formula & space group & system & functional & remark & result \\
\hline
(01-12)-oriented Co1 Cu1 O3 surface & R-3 & outermost layer 2 O, subsurface CuCo, from the bulk band edges & HSE & - & ionization energy 6.89 eV \\
Lu2 O6 W1 & P2_12_12_1 & F atom occupying an O lattice site, Wyckoff site 4a, (x, y, z) = (0.09, 0.84, 0.03), atomic chemical potentials minimizing the defect formation energy & r2SCAN with HSE06 band edges & - & formation energy with Fermi level at valence band top (charge +1) -3.08 eV; formation energy with Fermi level at valence band top (charge 0) 0.96 eV; formation energy with Fermi level at valence band top (charge -1) 6.73 eV \\
(130)-oriented O4 Sc2 Sr1 surface & Cmcm & outermost layer SrO, subsurface 2 O, from the bulk band edges & r²SCAN & - & electron affinity 1.47 eV \\
(10-1)-oriented Ca1 La2 Mo1 O6 surface & P2_1/c & outermost layer O, subsurface O and O & r2SCAN+U & - & tensile surface stress averaged over directions 0.7 N/m \\
(10-10)-oriented B1 Si3 Ti5 surface & P6_3/mcm & outermost layer Si, subsurface Ti & r²SCAN & - & outer atoms move out from slab middle (Si) -0.05 Å \\
La2MgZnTe5 & Cmc21 & La vacancy, site 4a at 0 0.11 0, in the growth that favours it most & r2SCAN+rVV10 with HSE06 band edges & further charges may be stable & formation energy with Fermi level in mid gap 1.59 eV \\
TlBiS2 & R-3m & Tl vacancy & r2SCAN+rVV10 with HSE06 band edges & - & transition level above valence band (0/-1) 0.00 eV; transition level below conduction band (0/-1) 0.83 eV \\
(001)-oriented Ga2 Mg1 Sc1 surface & P4/mmm & outermost layer 2 Ga, subsurface ScMg & r²SCAN & - & work function 4.39 eV \\
Cu2 Se3 Si1 & Cc & Cu on the Si site, growth conditions most conducive to defect formation & r2SCAN with HSE06 band edges & further charges may be stable & formation energy with Fermi level at valence band top (charge 0) 1.30 eV; formation energy with Fermi level at valence band top (charge -1) 1.54 eV; formation energy with Fermi level at valence band top (charge -3) 3.70 eV \\
Cs1 Pb1 & I4_1/acd & neutral Cs vacancy defect, 16f position, fractional coordinates 0.12, 0.37, 0.12, cesium-rich environment & r²SCAN & - & formation energy 1.14 eV \\
In2.167Sc3.833WO12 & R-3 & configurationally random alloy & r²SCAN & - & volume 11.7 Å³ per atom \\
ordered Cu2Cd0.5Zn0.5SnS4 & P-42m & Sb atom occupying a Sn lattice site, crystallographic site 1d, (x, y, z) = (0.5, 0.5, 0) & r2SCAN with HSE06 band edges & - & zero phonon line (hole capture at charge 0) 0.69 eV; relaxation energy (hole capture at charge 0) 0.16 eV; mean phonon energy (hole capture at charge 0) 28 meV; lower bound on the Huang Rhys factor (hole capture at charge 0) 5.5; classical barrier to nonradiative capture (hole capture at charge 0) 0.46 eV; emission peak if radiative (hole capture at charge 0) 0.54 eV \\
monoclinic ZrO2 & - & C-La pair (C_O–La_Zr) & HSE & - & metastable transition level above valence band (+4/+3) 2.17 eV; metastable transition level below conduction band (+4/+3) 3.04 eV; metastable transition level above valence band (+3/+2) 3.12 eV; metastable transition level below conduction band (+3/+2) 2.09 eV; metastable transition level above valence band (+2/+1) 2.95 eV; metastable transition level below conduction band (+2/+1) 2.25 eV \\
alpha-Bi2Mo3O12 & - & native O interstitial & r2SCAN with HSE06 band edges & further charges may be stable & transition level above valence band (+2/+1) 1.04 eV; transition level below conduction band (+2/+1) 2.65 eV; transition level above valence band (+1/0) 1.08 eV; transition level below conduction band (+1/0) 2.60 eV; transition level above valence band (0/-2) 1.90 eV; transition level below conduction band (0/-2) 1.78 eV \\
Sr3Al2SnSi & Immm & random alloy & r²SCAN & - & volume 29.9 Å³ per atom \\
Al1 Ca1 F1 O4 Si1 & C2/c & O on the F site & HSE & further charges may be stable & transition level above valence band (0/-1) 1.78 eV; transition level below conduction band (0/-1) 5.49 eV \\
N2 Si1 Sr1 & P2_1/c & Fe atom occupying a Sr lattice site, growth conditions most conducive to defect formation & r2SCAN with HSE06 band edges & - & formation energy with Fermi level at valence band top (charge +3) 3.24 eV; formation energy with Fermi level at valence band top (charge +1) 2.29 eV; formation energy with Fermi level at valence band top (charge 0) 2.77 eV; formation energy with Fermi level at valence band top (charge -1) 5.16 eV; formation energy with Fermi level at valence band top (charge -2) 9.26 eV; formation energy with Fermi level at valence band top (charge -3) 12.56 eV \\
B6 Ca2 O11 & P2_1/c & Li atom occupying a Ca lattice site, Wyckoff position 4e at (0.42, 0.16, 0.64) & HSE & further charges may be stable & transition level above valence band (0/-1) 0.77 eV; transition level below conduction band (0/-1) 6.75 eV \\
(001)-oriented Al2 Co1 Y1 surface & Cmcm & outermost layer Al, subsurface YCo & r²SCAN & - & outer atoms move out from slab middle (Al) -0.12 Å \\
Ge & - & W at an interstitial site, growth conditions most conducive to defect formation & r2SCAN with HSE06 band edges & - & formation energy with Fermi level at valence band top (charge +3) 5.26 eV; formation energy with Fermi level at valence band top (charge +2) 4.84 eV; formation energy with Fermi level at valence band top (charge +1) 4.83 eV; formation energy with Fermi level at valence band top (charge 0) 5.19 eV; formation energy with Fermi level at valence band top (charge -1) 6.29 eV; formation energy with Fermi level at valence band top (charge -2) 7.05 eV \\
alpha-Y2Si2O7 & P-1 & (01-1) surface, ending in O over YO, from the bulk band edges & r²SCAN & - & electron affinity 1.29 eV \\
PKU-5 (Al4B6O15) & - & - & r²SCAN & - & energy above hull 0.0 meV/atom; cohesive energy 6.65 eV/atom; density 2.80 g/cm³ \\
Hf1 O2 & Pca2_1 & Mg-Ti pair (Mg_Hf–Ti_Hf) & HSE & - & binding energy (positive if they attract) (Fermi level at mid-gap) 0.25 eV \\
Ba4 K1 O1 Sb3 & I4/mcm & neutral Ba vacancy defect, Ba-rich & r2SCAN+rVV10 & - & unrelaxed formation energy 5.34 eV; change of net moment 1.9 μB \\